| compound | symmetry | system | functional | remark | result |
|---|---|---|---|---|---|
| Zn3S2Se | P-4m2, tetragonal | tellurium replacing selenium, 1 of 8 replaced | PET-OMat-S (machine-learned potential) | - | substitution energy E_sub 0.78 eV |
| Mn2GeI6 | - | neutral manganese-on-germanium antisite in a sheet, 36-site supercell | r2SCAN+rVV10 | not the ground state | VBM depth below vacuum 6.13 eV |
| Al4AgCo2(11-20) surface | R3m, rhombohedral | thickness t = 5.6 Å | PBEsol | - | DOS within ~0.2 eV of EF 0.797 states/eV per atom; spin polarisation near the Fermi level -38.30 %; max. atomic spin moment ms 1.497 Bohr magnetons |
| Al2GaHf | I4/mmm, tetragonal | neutral hafnium-on-aluminum antisite, 36-site supercell | r2SCAN+D3(BJ)-ATM | - | DOS within ~0.4 eV of EF 0.308 states/eV per atom |
| Cu2Pt2Co(11-20) surface | R3m, rhombohedral | thickness t = 5.3 Å | PBEsol | - | net spin moment 0.44 μB per atom |
| Zr2SSeTe2 | Pm | sheet, 3 layers | HSE06+D3(BJ) | doubtful | CBM depth below vacuum 4.79 eV |
| FeBaTeO6 | P312, trigonal | neutral tellurium self-interstitial, 27-site supercell | r2SCAN+rVV10 | - | theoretical HOMO-LUMO gap 0.000 eV |
| BiLa2SbTe2 | P-4m2, tetragonal | tungsten replacing bismuth, 1 of 4 replaced | PBEsol | doubtful | substitution energy E_sub 4.76 eV |
| Ga2ZnBa8(110) surface | C2/m, monoclinic | thickness t = 5.5 Å | PBEsol | - | workfunction 2.28 eV |
| GaPd3Ca2 | R-3m, rhombohedral | - | MVS | - | DOS within ~0.4 eV of EF 0.382 states/eV per atom |
| PdAsN | P213, cubic | - | GAM | - | mixing energy relative to PdN2 and PdAs2 in the Pa-3 structure 309.5 meV/atom |
| Ni2NbTe2Se | P-1, triclinic | - | HSE06 | - | DOS within ~0.4 eV of EF 0.293 states/eV per atom |
| ordered Cd0.8Zn0.2Te | Cm, monoclinic | - | PET-MAD-S 1.6 (machine-learned potential) | without LO-TO splitting | ω_max(Γ) 172 cm-1 |
| AuBa3 | R-3m, rhombohedral | - | HSE06 | doubtful: it includes the strain energy of another functional's geometry | formation energy -0.35 eV per atom |
| PbCdSnTe3 | Imm2 | (100) surface, 6.6 Å film | LDA | doubtful: it includes the strain energy of another functional's geometry | surface energy σ 0.64 J/m2 |
| In3Cu8Mg | P3m1, trigonal | neutral copper vacancy (site 1 of 4), 36 atoms per supercell, pure elements as reference | PBEsol | - | formation energy 0.96 eV |
| Hf3Ti2Se8Te2 | - | S substituting for Se (site 1 of 8) in a sheet, 1 in 16 | r²SCAN | - | substitution energy E_sub -0.32 eV |
| InPt3Rh(001) surface | Cmcm, orthorhombic | thickness t = 5.9 Å | rev-vdW-DF2 | - | theoretical band-gap energy 0.00 eV |
| Ti2VO6 | P42/mnm | neutral H interstitial, 36-atom cell | PBEsol | - | maximum host-atom displacement 0.200 Å |
| Rh4Ir5(010) surface | Immm, orthorhombic | thickness t = 8.1 Å | r²SCAN | - | avg. NN distance rNN 2.588 Å; z_max − z_min of the slab's atomic positions 6.490 Å; minimum interatomic distance 2.562 Å |
| InGa3Se4 | Cm | sheet, 2 layers | HISS | - | average electron effective mass 0.16 m_e |
| Hg2CdSSe2(100) surface | Cmc21, orthorhombic | thickness t = 19.2 Å | Stillinger-Weber (force field) | - | surface energy σ 0.55 J/m2 |
| ReSeTe | F-43m, cubic | - | r²SCAN | doubtful: the gap is so narrow that the bands may be inverted | average electron effective mass 0.44 m_e |
| Mo2WNbSe8 | Cm, monoclinic | neutral tungsten-on-molybdenum antisite (site 2 of 2), 24 atoms per supercell, pure elements as reference | rVV10 | - | formation energy 0.41 eV |